With DFT-LDA, we obtain for barium chloride (BaCl2) (No. 62) a static k value of 9.2. Measurements on BaCl2 (Pnma) find a static permittivity of 11.4 (293 K, anhydrous, at 60 MHz).

Calculations on AlGa3P3As (No. 38) with DFT (PBEsol) yield a static k value of 12.7.

Calculations on TiSi3O8 (Immm) with DFT (PBEsol) yield a static k value of 26.8.

With DFT-LDA, we obtain for akimotoite (magnesium metasilicate) (No. 148) a static k value of 9.0. As measured, MgSiO3 (phase not stated) has a static permittivity of 6 (ceramic, at 1 MHz).

With r2SCAN meta-GGA, we obtain for ordered Na0.5Li0.5C (No. 44) a static k value of 7.1.

With DFT (PBEsol), we obtain for KLiNb2O6 (No. 5) a static k value of 14.5.

With DFT (PBEsol), we obtain for ZnAl4HfN6 (Cm) a static k value of 10.3.

Calculations on lithium iodide (LiI) (No. 225) with DFT (PBE) yield a static k value of 21.2. In the lab, it shows a static permittivity of 16.85.